splitting of CH3NCH* into CH3N* and CH* on the Al3Ti(110) surface with aluminum as the outermost layer / r²SCAN+rVV10//rev-vdW-DF2 (remark: the same calculation in rev-vdW-DF2 missed its lab check) / activation barrier from the adsorbed reactant 0.53 eV
the aqueous cleavage of the Si-N bond of Si(NHSiH3)(OSiH3)(OH)-NHSiH3 (a cluster model of silicon oxynitride) by HF, 3 further explicit waters, etchant at 1 mol/L, associative path / ωB97M-V/SMD//B3LYP-D4 (remark: this method missed its lab check; the change with temperature is unreliable; ωB97M-V's Si-N barriers are far below those from measured etch rates) / Gibbs energy barrier at 80 °C (largest rise from the reactants or any minimum reached first) 62.2 kJ/mol / log10 of the Eyring rate per bond in s⁻¹ (80 °C, 1 mol/L of etchant) 3.7
the gas-phase reaction SiMeCl3 + NH3 → SiCl3(NH2) + CH4 / PBE0-D3(BJ) (remark: not checked against measurements; the barrier from the reactants' complex may be much higher) / activation enthalpy at 298 K (one step, from separated reactants) 190.9 kJ/mol / activation entropy at 298 K and 1 bar (one step, from separated reactants) -147 J/(mol K)
tetragonal (P42/nmc) HfO2 with Al on 3.12% of the cation sites and V on 3.12% of the cation sites, stress-free, one quasi-random Hf30AlVO64 cell / HSE (remark: not checked against measurements; the tetragonal cell is distorted, and is tetragonal only on average) / calculated band gap (counting any defect levels) 3.94 eV
AlH3F* dissociation to AlH2F* + H* on the IrAl(110) surface exposing both Al and Ir / optB88-vdW//rev-vdW-DF2 (remark: this method puts whole depositions too far uphill; a bond is so stretched that an adsorbate may be little more than its pieces) / reaction energy (each species adsorbed separately) -0.30 eV
zinc-blende SiGe, Vac_Ge, ordered-alloy cell, N↑ − N↓ equivalent to 0 μB with defect charge 0 and 1 μB with defect charge -1 / DD-r²SCAN + one-dimensional multiphonon theory with HSE06 coupling (remark: the same atoms are lower as another defect; the spin is unsure; from an extrapolated curve; such values missed their lab check badly, and real capture can be far faster) / direct multiphonon capture cross-section at 300 K (electron capture at charge 0) 1.3e-19 cm²
ZrO2 (polar orthorhombic, Pca2_1) with Ge on 6.25% of cation sites, dopants filling adjacent cation planes in turn, the planes perpendicular to the orthorhombic c axis of the polar phase, Zr30Ge2O64 periodic cell, no epitaxial constraint, relaxed lattice / r²SCAN (remark: not checked against measurements; uncertain, as one strain is very soft) / Hill bulk modulus 188 GPa / Hill shear modulus 76 GPa
2H-tungsten diselenide, C_Se / r²SCAN+rVV10 with HSE06 band edges / transition level above valence band (0/-1) 0.81 eV / transition level below conduction band (0/-1) 0.70 eV
gaseous HfF4(NH3)⁻, doublet, in loosely held pieces, anion of: amminetetrafluorohafnium / ωB97X-D3(BJ) (remark: the ion is at best metastable) / zero-point energy 1.172 eV
polar orthorhombic (Pca21) Hf0.5Zr0.5O2 with Be on 3.12% of the cation sites and compensating vacancies on 1.56% of the O sites, (001) film at +2% biaxial strain, one quasi-random Zr16Hf15BeO63 cell / r²SCAN+rVV10 / volume per cation site 34.52 Å³ / mean polar displacement of the anions from their fluorite sites 0.214 Å / mean in-plane stress (positive if tensile) 8.0 GPa
the gas-phase reaction SbEt3 → SbEt2 + Et / a collision-limit estimate on PBE0-D3(BJ) (remark: not checked against measurements) / log10 of an upper bound on the high-pressure rate constant in s⁻¹ (200 °C) -4.8 / log10 of an upper bound on the high-pressure rate constant in s⁻¹ (300 °C) -0.4 / log10 of an upper bound on the high-pressure rate constant in s⁻¹ (400 °C) 2.6
amorphous InGaZnO_x (In/Ga/Zn molar ratio 4/1/1), O atom (bonded to 3 In; 2.79 Å from the defect) at an O vacancy (charge +2; the missing O was bonded to 3 In and 1 Ga; nearest metals In at 2.2 Å, Ga at 2.2 Å, In at 2.4 Å, In at 2.7 Å and Zn at 3.0 Å) / HSE06 on r²SCAN geometries (remark: such values missed their lab check; a learned potential made the glass; includes a lasting rearrangement of the glass) / quadrupole coupling C_Q of ¹⁷O -3.17 MHz
amorphous InGaZnO_x (In/Ga/Zn molar ratio 1/2/1), O atom (of a hydroxyl; neighbours Ga at 1.92 Å (which has 4 O), Ga at 1.99 Å (5 O); H at 0.981 Å; 0.98 Å from the defect) at interstitial H (charge +1; as a hydroxyl; nearest metals Ga at 2.4 Å, Ga at 2.4 Å, Ga at 2.7 Å, Ga at 2.8 Å and Ga at 3.2 Å), 1 eV broadening applied, energy calibrant: measured ZnO peak / r²SCAN with half a core hole (remark: such values missed their lab check; a learned potential made the glass; includes a lasting rearrangement of the glass) / onset of the O K-edge absorption (where the cross-section reaches 0.25 Mb) 534.32 eV / centroid of the O K-edge absorption (over 528 to 548 eV) 540.58 eV / peak energy of the O K-edge absorption (1st of 2 peaks) 537.3 eV / peak energy of the O K-edge absorption (2nd of 2 peaks) 540.0 eV
SiH2CH3* → SiHCH3* + H* on Ru(0001) / rev-vdW-DF2 (remark: not checked against measurements; a bond is so stretched that an adsorbate may be little more than its pieces) / reaction energy (each species adsorbed separately) -0.15 eV
Ru(EtCp)2 adsorbed on amorphous Si2N2O with 1.7 NH2, 3.4 OH and 3.4 NH per nm², intact molecule, surface coverage 0.85 nm^-2 / r²SCAN+rVV10 (remark: one small patch, and a learned potential made the glass; the surface is metastable, as it has a lower form) / deformation energy of the surface 0.08 eV / deformation energy of the adsorbate 0.03 eV / interaction energy of the deformed adsorbate and surface -0.99 eV / nonlocal dispersion term of the adsorption energy -0.56 eV
aqueous GeF3-SiH3 + OH⁻ reaction (Ge–Si cleavage, SiGe cluster model), associative pathway, 3 additional explicit waters, etchant concentration 1 mol/L / ωB97M-V/C-PCM//B3LYP-D4 (remark: this method missed its lab check; the change with temperature is unreliable; ωB97M-V's barriers for Ge and SiGe are far above those from measured etch rates) / log10 of the Eyring rate per bond in s⁻¹ (80 °C, 1 mol/L of etchant) -9.2
HfF4(ads) on bare monoclinic-phase WO3(001), intact molecule, surface coverage 0.92 nm^-2 / r²SCAN+rVV10 (remark: partly dissociated, with a bond stretched by over 18%) / deformation energy of the surface 1.82 eV / deformation energy of the adsorbate 2.99 eV / interaction energy of the deformed adsorbate and surface -6.87 eV / nonlocal dispersion term of the adsorption energy -0.59 eV / zero-point energy change on adsorption 0.05 eV / highest harmonic wavenumber of the adsorbate 670 cm-1
boron-doped wurtzite Ga0.75Sc0.25N (8.33% of cation sites), fully relaxed Ga32Sc12B4N48 supercell, one special quasi-random structure / LDA (remark: not checked against measurements) / lattice constant a 3.218 Å / lattice constant c 5.084 Å
AlMe2Cl adsorbed on a free monolayer of MoS2, coverage 0.72 per nm², intact / HSE06-D3//r²SCAN+rVV10 (remark: not checked against measurements) / adsorption energy (against half a free [AlMe2Cl]2 molecule) -0.14 eV
a-InGaZnO4 obtained at a quenching rate of 270 K ps⁻¹, O atom (bonded to 2 In and 2 Zn; 3.94 Å from the defect) at interstitial H (charge -1; as H on metal; nearest metals In at 1.9 Å, In at 1.9 Å, Zn at 2.9 Å, Ga at 3.1 Å and Zn at 3.7 Å) / r²SCAN (remark: not checked against measurements; a learned potential made the glass; usually not the lowest form at this charge; without the cell's charged background, about 0.2 eV higher per unit of positive charge; with the core hole its sign may differ) / initial-state O 1s binding-energy shift (relative to its element's mean in the defect-free film) -0.15 eV / initial-state O 1s binding-energy shift (relative to the same atom without the defect) -0.16 eV
Si(110) surface with all other sites capped by H, band of the antisymmetric N-H stretch of NH2 bonded to Si (one mode per cell) at the reacting site after the step NH3(g) → NH2* + H* (at two bonded surface atoms (bare Si and bare Si)), in-plane cell area of 1.3 nm² / rev-vdW-DF2 (remark: the product may have lower forms) / harmonic wavenumber 3477 cm-1
bond breaking in a free MgO molecule to give neutral Mg and O atoms / B2GP-PLYP-D3(BJ)//ωB97X-D3(BJ) (remark: not checked against measurements) / bond dissociation energy at 0 K 2.23 eV
CH3CCH* → CH3CC* + H* on Ni(111) / harmonic transition-state theory on RPBE//rev-vdW-DF2 / log10 of the forward rate constant in s⁻¹ (200 °C) 3.0 / log10 of the forward rate constant in s⁻¹ (300 °C) 4.9 / log10 of the forward rate constant in s⁻¹ (400 °C) 6.2 / log10 of the backward rate constant in s⁻¹ (300 °C, per site at unit coverages) 6.7 / log10 of the reaction probability per collision from the gas (300 °C) 0.0
amorphous InGaZnO_x (In/Ga/Zn molar ratio 5/1/3), Zn atom (bonded to 3 O; to 4 O without the defect; 1.77 Å from the defect) at an O vacancy (charge 0; the missing O was bonded to 2 In and 2 Zn; nearest metals In at 1.4 Å, Zn at 1.8 Å, Zn at 2.6 Å, In at 2.6 Å and Zn at 3.1 Å) / HSE06 on r²SCAN geometries (remark: such values missed their lab check; a learned potential made the glass) / quadrupole coupling C_Q of ⁶⁷Zn -6.9 MHz
gadolinium-doped wurtzite GaN (16.7% of cation sites), film orientation (0001), -2% biaxial strain, Ga40Gd8N48 simulation cell, one quasi-random structure / r²SCAN+rVV10 / density 6.780 g/cm³ / effective polar phonon frequency (perpendicular to c) 525 cm-1 / effective polar phonon frequency (along c) 487 cm-1
gas-phase dissociative ionization e⁻ + BMe(OH) → BMe⁺ + OH + 2 e⁻ / r²SCAN-D4//ωB97X-D3(BJ) (remark: not checked against measurements) / thermochemical threshold energy at 0 K 13.83 eV
gas-phase formation of Mo(SiH3)F4 and SiH3F from MoF5 and Si2H6 by silylation / transition-state theory with Eckart tunneling on PBE0-D3(BJ)//ωB97X-D3(BJ) (remark: not checked against measurements; part of the path wasn't followed, so the barrier may be higher) / log10 of the rate constant in cm³ molecule⁻¹ s⁻¹ (100 °C, high-pressure limit) -19.5 / log10 of the rate constant in cm³ molecule⁻¹ s⁻¹ (200 °C, high-pressure limit) -18.6 / log10 of the rate constant in cm³ molecule⁻¹ s⁻¹ (300 °C, high-pressure limit) -18.0 / log10 of the rate constant in cm³ molecule⁻¹ s⁻¹ (400 °C, high-pressure limit) -17.5
(111) surface of iridium with 25% of its fcc hollows occupied by oxygen in a 2×2 superstructure, C atom (bonded to 3 H and C) of intact adsorbed EtSH, 0.98 nm⁻² coverage / RPBE ΔSCF on r²SCAN+rVV10 geometries (remark: its lab check passed, but had no case like this; the hole is probably overscreened in this small cell) / core-level C 1s binding energy (from the Fermi level, calibrated to one measured line) 285.33 eV
wurtzite ZnO [P63mc], Cu on Zn's site next to N on O's site, charge +2, spin 1, about Cs symmetry, nucleus: N with 1 O at 1.36 Å, 1 Cu at 1.87 Å and 1 Zn at 2.13 Å, part of the defect and with the most spin / HSE / net p spin on the atom (in its PAW sphere) 0.706 electrons
a 6-atom Pt cluster on TiN(111), with a full layer of NH in the places of the next N, lowest flat-lying form / r²SCAN+rVV10 (remark: a lower flat form between the capping groups may have been missed; an idealized termination) / shortest Pt-Pt distance within the cluster 2.46 Å / shortest distance to a surface H atom 1.97 Å / net Bader charge on the cluster -0.85 e / net Hirshfeld spin moment on the cluster 0.0 μB / adhesion energy against the free cluster frozen in this shape (positive if bound) 3.41 eV
zinc and tantalum co-doped zinc blende GaN, 33.3 at.% Zn and 16.7 at.% Ta on the cation sublattice, fully relaxed Ga24Zn16Ta8N48 supercell, one special quasi-random structure / GGA-PBEsol (remark: not checked against measurements) / energy relative to the wurtzite phase 30.2 meV per formula unit
clean m-ZrO2(-111), C atom (bonded to O and 2 C) of intact adsorbed acetylacetone (enol), 0.75 nm⁻² coverage / PBEsol ΔSCF on r²SCAN+rVV10 geometries (remark: its lab check passed, but had no case like this; at best metastable, as a reacted form is lower) / core-level C 1s binding energy (from the vacuum level of the adsorbate-free surface, calibrated to one measured line) 291.13 eV